Calculated properties

When (001)-oriented polar orthorhombic Hf0.5Zr0.5O2 (space group Pca2_1) between short-circuited oxygen-terminated IrO2(100) electrodes (8 cation planes thick, ordered alloy, rutile IrO2 strained to fit the film, abrupt single-domain model, polarization counted from cubic fluorite, with 1/2 N added for each outermost cation at its top interface, polarized toward the top interface) is calculated with r2SCAN+rVV10 (remark: not checked against measurements), the out-of-plane electric field E_z inside the film (negative if antiparallel to P) is -4.6 MV/cm. When an O atom (bonded to 2 In and 1 Zn; 2.95 Å from the defect) at an O vacancy holding two H (charge +2; as one H on metal and a hydroxyl; the missing O was bonded to 2 In and 1 Ga; nearest metals Ga at 1.8 Å, In at 2.3 Å, In at 2.4 Å, Zn at 3.4 Å and Zn at 3.7 Å) in a-In–Ga–Zn–O with cation ratio In:Ga:Zn = 5:1:6 is calculated with LAK on r2SCAN geometries (remark: such values missed their lab check; a learned potential made the glass; the sign means little, as η is near 1), the ¹⁷O quadrupolar coupling constant C_Q is 4.31 MHz. We ran PBEsol ΔSCF on r2SCAN+rVV10 geometries on a Br atom (bonded to Ti) of intact adsorbed TiBr4 on bare Ir(111) (coverage 0.98 per nm²) (remark: not checked against measurements) and found that its Br 3d5/2 binding energy shift relative to Br bonded to Ti in gas-phase TiBr4 (work function of the adsorbate-free surface added) is -2.24 eV. When the reaction GeCl4(g) + H* → GeCl3* + HCl(g) (exchange with a surface group; the two bonds swap partners) at a surface Sn atom next to Ge on H-covered Ge(001)-2×1 (2.56 nm² cell) is calculated with r2SCAN+rVV10 (remark: not checked against measurements), the E(separated products) − E(separated reactants) is -0.53 eV. We ran HSE06 on r2SCAN+rVV10 geometries on Gd-doped polar orthorhombic HfO2 (Pca2₁) with Gd on 6.25% of cation sites and charge-compensating vacancies on 1.56% of O sites (biaxially strained (+3%) (111) film, single Hf30Gd2O63 SQS, coherent polarization reversal through the tetragonal structure) (remark: not checked against measurements; the tetragonal structure is no minimum here, so the path may pass by others) and found that its polarization reversal barrier is 35.6 meV per formula unit. We ran r2SCAN+rVV10 on a slab model of the tetragonal ZrO2 (101) surface (P42/nmc, free-standing, 6 cation layers) (2 In on Zr sites and 1 O vacancy per 45 Å² cell, dopants in the innermost layers, clean surfaces, indices of the 3.6 × 3.6 × 5.2 Å bulk cell) (remark: not checked against measurements; the doped film is only metastable; the k-mesh can miss a band edge) and found that its ionization energy of the surface with the higher vacuum level is 7.15 eV, its lower of the two faces' vacuum levels minus the valence band edge energy is 6.83 eV, its χ (face with higher E_vac) is 3.14 eV, its electron affinity (EA) on the lower-vacuum-level side is 2.82 eV and its calculated energy band gap (counting any surface states) is 4.02 eV. When the Sn_Si-Au_Si complex in Si (spin-polarized, total moment 2 μB at charge state +1 and 1 μB at charge state 0) is calculated with HISS (remark: the spin is unsure; such values missed their lab check), the FWHM at 0 K of the luminescence from hole capture by a centre of charge 0 is 0.12 eV. When an antiparallel bilayer of GaSe-type AlSe on GaSe in AbbA CbbC stacking (sites lettered from the bottom, anions in capitals, strained to a common lattice) is calculated with r2SCAN+rVV10 (remark: not checked against measurements), the energy referenced to the AbbA BaaB stacking configuration is 2.54 meV per unit cell, the vertical distance between the nearest atomic planes of adjacent layers is 3.338 Å, the electrostatic potential offset between vacuum plateaus (top minus bottom) is 44.4 mV, the interlayer C-mode frequency (rigid-layer approximation) is 13.4 cm^-1, the interlayer breathing mode of rigid layers is 25.4 cm^-1 and the net number of electrons transferred per unit area from the lower layer to the upper layer is -1.07 ×10¹² cm⁻². When an O vacancy with added 2 F near the interface of SiO2 on Si0.5Ge0.5(001) strained to Si (depth in Si0.5Ge0.5 = 0.3 Å, relative to interface 1) is calculated with HSE06 hybrid DFT (remark: one site in one model), the integrated spin density in charge state +1 is 1 μ_B and the maximum on-site spin moment from Hirshfeld partitioning, on Ge, charge state +1 is 0.50 μ_B. When an O atom (bonded to 1 In and 3 Zn; 3.07 Å from the defect) at interstitial H (charge -1; as a hydroxyl; nearest metals Zn at 2.6 Å, In at 2.6 Å, In at 2.9 Å, In at 2.9 Å and In at 3.0 Å) in a-In–Ga–Zn–O with cation ratio In:Ga:Zn = 2:1:2 is calculated with HSE06 on r2SCAN geometries (remark: such values missed their lab check; a learned potential made the glass; it may ionize in a larger cell; metals trap two of the electrons, and in HSE06 such forms are almost never as stable as charge +1), the ¹⁷O quadrupolar coupling constant C_Q is -3.14 MHz. We ran DD-RSH-CAM on Mn on B's site in Al7BN8 (Cm) (an ordered alloy) and found that its Mn–N nearest-neighbour bond length for charge -1 is 2.11 Å, its off-center distance of the Mn dopant, charge state -1 is 0.10 Å, its Mn–N nearest-neighbour bond length for charge -3 is 2.09 Å and its off-center distance of the Mn dopant, charge state -3 is 0.11 Å. We ran r2SCAN meta-GGA on an O atom (bonded to 3 Ga; 2.94 Å from the defect) at an O vacancy holding two H (charge 0; as two H on metals; the missing O was bonded to 3 Ga; nearest metals Ga at 1.7 Å, Ga at 1.9 Å, Ga at 2.3 Å, Ga at 3.3 Å and Ga at 3.4 Å) in amorphous Ga-Zn oxide (Ga:Zn = 5:1) (remark: such values missed their lab check; a learned potential made the glass) and found that its ¹⁷O quadrupolar coupling constant C_Q is 6.21 MHz and its electric-field-gradient (EFG) asymmetry η is 0.47. When the Al_Si substitutional defect near the SiO2/Al0.25Ga0.75N interface, polar-face model (SiO2/Al0.25Ga0.75N interface #2 (N-polar, (000-1)), 1.3 Å on the amorphous SiO2 side, bonded to 1N+3O) is calculated with TASK (remark: one site in one model; one charge is only metastable; the same calculation in HSE06 missed its lab check), the 0/-1 CTL relative to the Al0.25Ga0.75N VBM is -0.09 eV. We ran LAK ΔSCF on r2SCAN geometries on a Zr atom (bonded to 6 O at 2.08 to 2.25 Å and 1 N at 2.72 Å; 1.9 Å from the defect's centre; 2.7 Å into the amorphous ZrO2 from the electrode's outer plane) at an O vacancy (2.0 Å into the amorphous ZrO2 from the electrode's outer plane) in a stack of TiN(001)/a-ZrO2/TiN(001) (+5.2 O/nm²) (remark: atoms' shifts narrowly missed their lab check; one small model of the interface; includes a wider rearrangement of the stack; atoms move off their sites; the defect has rebonded away from its first site; a final state screened by an electron from the metal, up to 1 eV under the poorly screened one; the shift's zero is unsure by a few tenths of an eV) and found that its Zr 3d XPS chemical shift from the mean binding energy 3–5.5 Å from the metal electrode in defect-free amorphous ZrO2 is 0.12 eV. We ran DFT (PBEsol) on randomly distributed substitutional Ga on Al sites in RuAl (Pm-3m, #221) (defect-to-lattice-site ratio 6.1:100, corresponding to 12% of the aluminum positions) and found that its root-mean-square displacement of atoms from their ideal lattice positions is 0.01 Å and its largest principal lattice strain in any cell vs. the perfect crystal at the same volume (±2 points) is 0.0 %. We ran HSE06 on r2SCAN geometries on an O atom (bonded to 2 Ga and 1 Zn; 3.53 Å from the defect) at interstitial H (charge -1; as a hydroxyl; nearest metals Zn at 2.3 Å, Ga at 2.4 Å, Zn at 2.9 Å, Ga at 2.9 Å and Ga at 3.1 Å) in amorphous Ga-Zn oxide (Ga:Zn = 2:1) (remark: such values missed their lab check; a learned potential made the glass; metals trap two of the electrons; includes a lasting rearrangement of the glass) and found that its ¹⁷O quadrupolar coupling constant C_Q is 5.86 MHz. We ran r2SCAN meta-GGA on an O atom (bonded to 1 In, 1 Ga and 2 Zn; 2.79 Å from the defect) at interstitial H (charge -1; as H on metal; nearest metals Zn at 1.7 Å, Zn at 1.9 Å, Zn at 2.0 Å, Zn at 3.1 Å and Zn at 3.4 Å) in a-In–Ga–Zn–O with cation ratio In:Ga:Zn = 1:3:6 (remark: such values missed their lab check; a learned potential made the glass; usually not the lowest form at this charge; includes a lasting rearrangement of the glass) and found that its ¹⁷O quadrupolar coupling constant C_Q is -2.77 MHz and its electric-field-gradient (EFG) asymmetry η is 0.86. We ran HSE06 on r2SCAN geometries on an O atom (bonded to 1 In, 1 Ga and 1 Zn; 2.25 Å from the defect) at interstitial H (charge +1; as a hydroxyl; nearest metals Ga at 2.4 Å, In at 2.6 Å, Zn at 2.7 Å, Ga at 2.9 Å and Zn at 3.4 Å) in amorphous InGaZnO4 of low density (5.24 g/cm³) (remark: such values missed their lab check; a learned potential made the glass) and found that its ¹⁷O quadrupolar coupling constant C_Q is 5.45 MHz. When an O atom (bonded to 3 In; to 3 In and 1 Ga without the defect; 2.55 Å from the defect) at interstitial H (charge +1; as a hydroxyl; nearest metals Ga at 2.4 Å, In at 2.6 Å, In at 2.8 Å, In at 2.9 Å and Zn at 3.2 Å) in a-In–Ga–Zn–O with cation ratio In:Ga:Zn = 10:1:1 is calculated with r2SCAN meta-GGA (remark: such values missed their lab check; a learned potential made the glass; includes a lasting rearrangement of the glass), the ¹⁷O quadrupolar coupling constant C_Q is 4.76 MHz and the electric-field-gradient (EFG) asymmetry η is 0.45. When a surface Zn atom (bonded to 3 O, and to N of the adsorbate; 0.1 Å above the adsorbate-free surface's top heavy atom; one of 2 alike) beside the adsorbed product of the step SiH2(NEt2)2 → SiH2(NEt2)* + NEt2* on bare wurtzite ZnO(10-10) (coverage 0.75 per nm²) is calculated with r2SCAN on r2SCAN+rVV10 geometries (remark: the product may have lower forms), the atoms-in-molecules (AIM) charge on Zn in the ground state is 1.24 e, the Bader charge of Zn with the core hole (hole charge included) is 1.79 e and the max–min spread in initial-state Zn 2p3/2 chemical shifts among like atoms is 0.30 eV. When an N atom (bonded to 2 H and N, and to Si of the surface; donating 2 H bonds to N) of intact adsorbed N2H4 on clean (0001) surface of β-Si3N4 (0.67 nm⁻² coverage) is calculated with PBEsol ΔSCF on r2SCAN+rVV10 geometries (remark: not checked against measurements; the surface is metastable, as it has a lower form), the ΔBE(N 1s) vs. N bonded to 2 H and N in N2H4(g) is 0.84 eV. We ran r2SCAN+rVV10 on the ligand transfer F* + GeCl4 → Cl* + GeFCl3, which hands Cl to a top Al atom (originally bonded to 4 F and 2 O) on amorphous AlOF (1.39 nm² supercell) (remark: one site of one small amorphous model; the starting site has a lower form) and found that its ΔZPE of activation from the adsorbed state is -0.01 eV, its zero-point energy correction to the transition-state energy, relative to the separated reactants is 0.01 eV, its ZPE correction to the adsorption energy before reaction is 0.02 eV and its ZPE(separated products) − ZPE(separated reactants) is -0.01 eV. We ran r2SCAN meta-GGA on an In atom (bonded to 6 O; 3.77 Å from the defect) at an O vacancy with one H 3.6 Å away (charge -1; as H on metal; the missing O was bonded to 2 In, 1 Ga and 1 Zn; the metals nearest to the vacant site are Zn at 1.8 Å, In at 1.8 Å, Zn at 2.5 Å, In at 2.7 Å and In at 3.5 Å) in a-In–Ga–Zn–O with cation ratio In:Ga:Zn = 4:1:1 (remark: not checked against measurements; a learned potential made the glass; it may ionize in a larger cell; metals trap two of the electrons, and in HSE06 such forms are almost never as stable as charge +1; without the cell's charged background, about 0.2 eV higher per unit of positive charge; with the core hole its sign may differ) and found that its initial-state In 1s core-level shift (CLS) from the mean In binding energy in the defect-free film is -0.09 eV and its initial-state indium 1s core-electron binding energy minus that of the same atom without the defect is 0.06 eV. When a C atom (in CO; bonded to O, and to Al of the surface) of the adsorbed product of the step CCTBA → CO* + C11H10Co2O5* (CCTBA dissociates at its Co-C bond) on bare α-Al2O3(0001) (coverage 0.73 per nm²) is calculated with PBEsol ΔSCF on r2SCAN+rVV10 geometries (remark: its lab check passed, but had no case like this; the product may have lower forms; less sure, as electrons probably drifted into a level that the hole pulls down; functionals disagree widely), the binding energy E_b of the carbon 1s level with respect to the vacuum level of the surface without adsorbates (calibrated to one measured line) is 293.22 eV.